rSCAN gives orthorhombic NbTi<sub>5</sub> in Amm2, orthorhombic (remark: doubtful: it includes the strain energy of another functional's geometry) a ΔE<sub>f</sub> of 0.05 eV atom⁻¹. r2SCAN+D3(BJ) predicts that monoclinic C<sub>6</sub>H<sub>5</sub>FN<sub>2</sub>S<sub>2</sub> in P2<sub>1</sub>/c, monoclinic has a ΔE<sub>f</sub> of -0.08 eV atom⁻¹. WC gives orthorhombic As<sub>2</sub>Ba<sub>2</sub>Hg in Cmc2<sub>1</sub>, orthorhombic (remark: doubtful: it includes the strain energy of another functional's geometry) a ΔE<sub>f</sub> of -0.92 eV atom⁻¹. r²SCAN predicts that trigonal Ba<sub>3</sub>Co<sub>2</sub>O<sub>9</sub>Sr in P-3m1, trigonal has a ΔE<sub>f</sub> of -2.02 eV atom⁻¹. RPA@PBEsol gives VAu in Pm-3m (remark: doubtful: it includes the strain energy of another functional's geometry) a ΔE<sub>f</sub> of 0.10 eV atom⁻¹. LDA gives monoclinic S<sub>4</sub>SrTl<sub>2</sub>Zn<sub>2</sub> in C2/m, monoclinic (remark: doubtful: it includes the strain energy of another functional's geometry) a ΔE<sub>f</sub> of -0.94 eV atom⁻¹. MACE-MPA-0+D3(BJ) (machine-learned potential) predicts that orthorhombic BiOS<sub>2</sub>Sb in Cmc2<sub>1</sub>, orthorhombic has a ΔE<sub>f</sub> of -0.77 eV atom⁻¹. LDA predicts that Sr2HfSnSe6 in P4mm (remark: doubtful: it includes the strain energy of another functional's geometry) has a ΔE<sub>f</sub> of -1.14 eV atom⁻¹.